Simulation summary

We ran optB86b-vdW on FeTe (P6₃/mmc) and found that its density of states within about 0.2 eV of the Fermi energy is 0.951 states/eV per atom, its average Fermi velocity is 2.909 10⁵ m/s, its spin polarization near E_F is -19.53 % and its maximum site-projected spin moment is 1.640 μ_B. In the lab, FeTe (P4/nmm) shows an ordered moment of 2 μB (for Fe).
We ran DFT (r2SCAN) on Hf₂AlN MAX phase and found that its density of states within about 0.2 eV of the Fermi energy is 0.333 states/eV per atom.
When ZrGe₂ (Fddd) is calculated with DFT (r2SCAN), the density of states within about 0.2 eV of the Fermi energy is 0.313 states/eV per atom.
When HfZrTiTeSe₅ (P1) is calculated with rVV10, the density of states within about 0.2 eV of the Fermi energy is 0.193 states/eV per atom.
We ran DFT (PBEsol) on Co₂Ni₃Ag (P4/mmm) (biaxially strained by +1.5% in the (001) plane) and found that its density of states within about 0.2 eV of the Fermi energy is 1.096 states/eV per atom, its spin polarization near E_F is -72.63 %, its maximum site-projected spin moment is 1.766 μ_B, its strain energy per atom is 3.512 meV atom⁻¹ and its avg. in-plane stress (+ = tension) is 3.049 GPa.
We ran HSE03 on Ba3PtAu2As3 (R32) and found that its density of states within about 0.2 eV of the Fermi energy is 0.166 states/eV per atom.
When Zr2PdSb3 (P-4m2) (+3% biaxial strain in the (001) plane, other dimensions held) is calculated with SCAN, the density of states within about 0.2 eV of the Fermi energy is 0.532 states/eV per atom, the strain energy per atom is 28.25 meV atom⁻¹ and the avg. in-plane stress (+ = tension) is 6.411 GPa.
We ran DFT (LDA) on YHf2Rh3 (P4/mmm) and found that its density of states within about 0.2 eV of the Fermi energy is 0.779 states/eV per atom.
When TiGe₂ (I4/mmm) is calculated with SOGGA11, the density of states within about 0.2 eV of the Fermi energy is 1.002 states/eV per atom and the average Fermi velocity is 4.002 10⁵ m/s.
When ScMg₂ (Cmcm) is calculated with r²SCAN+D3(BJ), the density of states within about 0.2 eV of the Fermi energy is 0.663 states/eV per atom.
When kotulskite (PdTe) (P63/mmc) (-2.25% uniaxial strain along [0001]) is calculated with r²SCAN+SOC, the density of states within about 0.2 eV of the Fermi energy is 0.524 states/eV per atom, the average Fermi velocity is 5.416 10⁵ m/s, the strain energy per atom is 3.628 meV atom⁻¹ and the σ_uniaxial (tensile > 0) is -2.448 GPa.
When BaAg₂As₂ (I4/mmm) (in the unit cell of BaAg₂Si₂) is calculated with r²SCAN-L, the density of states within about 0.2 eV of the Fermi energy is 0.289 states/eV per atom.